{"compound": "HfZrCr4", "space_group": "F-43m", "system": "neutral Hf vacancy, 24-atom cell", "method": "HSE06", "density of states within about 0.4 eV of the Fermi energy [states/eV per atom]": 0.845}
{"compound": "intermetallic U2Co2Al", "space_group": "P4/mbm, tetragonal", "method": "HSE06", "calculated band gap [eV]": 0.00}
{"compound": "rubidium thallium gold iodide RbTlAu2I4", "space_group": "I222, orthorhombic", "system": "(001) facet, slab thickness = 8.7 Å", "method": "SCAN+rVV10", "remark": "doubtful: the result may owe much to the strain of another method's geometry", "ionization energy [eV]": 6.20}
{"compound": "Mg6IrPd2", "space_group": "P-3m1", "system": "neutral Pd vacancy, 36-atom cell, from the pure elements", "method": "AM05", "remark": "doubtful: it includes the strain energy of another functional's geometry", "formation energy [eV]": 1.97}